| formula | space group | method | result |
|---|---|---|---|
| TlCuMnBr6 | P312 | HSE06 | computed bandgap energy 0.00 eV |
| LiAgPbI4 | Imma | r2SCAN+rVV10 | Ag–I nearest-neighbor distance 2.78 Å; Li–I nearest-neighbor distance 2.99 Å; Pb–I nearest-neighbor distance 3.20 Å |
| Y2NiGe | P21/m | r²SCAN | avg. Bader charge (Y) 1.59 e; avg. Bader charge (Ni) -1.45 e; avg. Bader charge (Ge) -1.73 e |
| Ta2BP | P63/mmc | r²SCAN | bulk modulus B 232 GPa |
| Y2FeIr3 | R-3m | r²SCAN | Fe–Ir nearest-neighbor distance 2.57 Å; Y–Ir nearest-neighbor distance 2.96 Å |
| Nb3AlB8 | P6/mmm | r²SCAN | computed bandgap energy 0.00 eV |
| Ca2SnTe3 | Immm | r2SCAN+rVV10 | stiffness matrix element C44 16.8 GPa; stiffness matrix element C55 47.1 GPa; stiffness matrix element C66 16.6 GPa |
| LaCuAl | P21/c | r²SCAN | electron occupation of the 5d subshell per lanthanum atom 2.3; centroid of the occupied La 5d PDOS (EF = 0) -1.98 eV; electron occupation of the 4f subshell per lanthanum atom 0.2; centroid of the occupied La 4f PDOS (EF = 0) -1.58 eV; electron occupation of the 3d subshell per copper atom 9.7; centroid of the occupied Cu 3d PDOS (EF = 0) -3.48 eV |